First-principles data

At the HSE06 level, Ga₄NP₂As (Pmm2) shows a calculated widest band gap in the vicinity of the Fermi level of 0.995 eV and a calculated energy gap between occupied and unoccupied states of 0.995 eV. At the LDA level, mercury incorporated on the zinc sublattice (HgZn) in Mg₃Pt₃Zn₂ (P6₃/mcm) (sublattice concentration 1/8) (remark: doubtful: it includes the strain energy of another functional's geometry) shows a ΔE_sub of 0.82 eV. According to HSE06, a neutral oxygen monovacancy (VO) (next to 1 Al, 1 Ga and 2 Mg) in MgGaAlO₄ (C2/m) (42-atom simulation cell) has a calculated widest band gap in the vicinity of the Fermi level of 4.196 eV and a calculated energy gap between occupied and unoccupied states of 4.196 eV. At the r2SCAN+rVV10 level, tantalum incorporated on the tin sublattice (TaSn) (3-fold site) in tritin tetroxide (Sn₃O₄) (P2₁/c) (sublattice concentration 1/12) shows a total spin magnetic moment of the cell of 1 μB. According to PET-OMat-S (machine-learned potential), FeNi₅ (P4/mmm) has a C44 of 123.3 GPa, a Poisson's ratio (Hill) of 0.292, a longitudinal sound velocity v_l (polycrystalline) of 5.840 km s⁻¹, a speed of sound (shear waves, polycrystal) of 3.163 km s⁻¹ and a Debye temperature derived from elastic moduli of 473.9 K. According to HSE12s, the (100) surface of SrIr2SnSb (P4/nmm) (4.4 Å film) has a DOS within ~0.2 eV of E_F of 0.525 states/eV per atom. At the GGA-PBEsol level, antimony incorporated on the lead sublattice (SbPb) in PbCdSn₂Se₄ (P1̄) (sublattice concentration 1/4) shows a calculated energy gap between occupied and unoccupied states of 0.000 eV. According to HISS, a thin film exposing the (110) face of YSc₂Cu (thickness: approx. 8 Å, indexing: ordered cell) has a work function φ of 3.47 eV. At the r²SCAN level, Fe3As (P63/mmc) shows a DOS within ~0.2 eV of E_F of 0.483 states/eV per atom, a degree of spin polarisation around E_F of -32.34 % and a largest single-site spin moment (m_max) of 2.805 μB. At the r²SCAN level, a neutral copper monovacancy (VCu) in Ca₃Cu₂O₅ (Immm) (50-atom simulation cell) shows a DOS within ~0.4 eV of E_F of 0.168 states/eV per atom. According to HSEsol, Tl3SeF (P21/m) has a calculated E_gap of 0.71 eV. According to r²SCAN, a (101) film of Fe6Co2N (about 8 Å thick (on the ordered crystal's own axes), with Mn for the outermost Co) has a net spin moment of 2.47 μ_B/atom. At the vdW-DF-cx level, In substituting for Zn (6-fold site) in Ca3PtZn8 (R-3m) (1 in 32) (remark: doubtful: it includes the strain energy of another functional's geometry) shows a ΔE_sub of 0.41 eV. At the r2SCAN+D3(BJ)-ATM level, Si substituting for As in SrAsH (P21/m) (1 in 16) shows a ΔE_sub of 2.45 eV. According to r2SCANh, sulfur incorporated on the iodine sublattice (SI) in Sr₂ZnO₂I₂ (C2/m) (sublattice concentration 1/12) has a calculated widest band gap in the vicinity of the Fermi level of 3.212 eV, a calculated energy gap between occupied and unoccupied states of 1.217 eV, a total spin magnetic moment of the cell of 1 μB and a largest single-site spin moment (m_max) of 0.584 μB. According to r2SCAN+SOC, the (112̄0) face of HfTiNbN₃ (P3m1) (thickness t = 9.3 Å) has a work function φ of 3.11 eV. According to r2SCAN+rVV10, LaIrCoO₆ (P312) (remark: doubtful: it includes the strain energy of another functional's geometry) has a ΔH_f of -1.81 eV atom⁻¹. According to r²SCAN, the (001) face of Sr₃AgIn (Cmcm) (thickness t = 8.5 Å) has a surface energy γ of 0.52 J m⁻². At the HSE06 level, the (100) surface of VHfTaO6 (P42nm) (4.7 Å film) shows a calculated E_gap of 2.91 eV. At the LDA level, phosphorus incorporated on the sulfur sublattice (PS) (site 2 of 3) in Sc₆SeS₅ (C2/m) (sublattice concentration 1/20) (remark: doubtful: it includes the strain energy of another functional's geometry) shows a ΔE_sub of 0.93 eV. According to GGA-PBEsol, the (100) surface of Au2Cu13 (P-1) (10.7 Å film) has a calculated E_gap of 0.00 eV. At the LDA level, a neutral selenium-on-tellurium antisite defect (SeTe) in Cd₃ZnSe₃Te (R3m) (32-atom simulation cell) shows a calculated widest band gap in the vicinity of the Fermi level of 0.406 eV and a calculated energy gap between occupied and unoccupied states of 0.406 eV. According to BEEF-vdW, a neutral aluminum monovacancy (VAl) (site 3 of 3) in IrRh₄Al₅ (P4/mmm) (40-atom simulation cell) has a DOS within ~0.4 eV of E_F of 0.210 states/eV per atom. At the SCAN level, the (100) face of GaBiO₄ (Cmmm) (thickness t = 9.9 Å) (remark: doubtful: it includes the strain energy of another functional's geometry) shows a surface energy γ of 1.57 J m⁻². According to LDA, the (100) face of YCo₂AlC (Cmcm) (thickness t = 5.7 Å) has a DOS within ~0.2 eV of E_F of 0.785 states/eV per atom. At the r²SCAN level, the (100) surface of Ag8Al (I4/mmm) (12.8 Å film) shows a work function φ of 4.13 eV. At the HSE06 level, the (100) face of Ba₂AgSbO₆ (I4/m) (thickness t = 11.2 Å) shows a conduction band minimum below the vacuum level of 4.96 eV. According to HSE06, Ti₄InGa (C2/m) has a calculated E_gap of 0.00 eV. According to SCAN, silicon incorporated on the arsenic sublattice (SiAs) (site 2 of 4) in Ga₈N₃As₄Sb (P3m1) (Si doping level: 25%) has a DOS within ~0.4 eV of E_F of 0.149 states/eV per atom. According to mTASK, chalcopyrite CuBSe₂ has a calculated widest band gap in the vicinity of the Fermi level of 2.296 eV and a calculated energy gap between occupied and unoccupied states of 2.296 eV. According to GGA-PBEsol, PbFe₂HfO₆ (Amm2) (remark: not the ground state) has a G_VRH of 23.23 GPa, a Young's modulus E in the Hill approximation of 61.98 GPa, a largest single-site spin moment (m_max) of 3.650 μB and a Poisson's ratio (Hill) of 0.334. At the r2SCAN+D3(BJ) level, a 2D sheet of W₂MoS₆ (Cm) (2 layers thick) (remark: doubtful) shows a conduction band minimum below the vacuum level of 4.17 eV.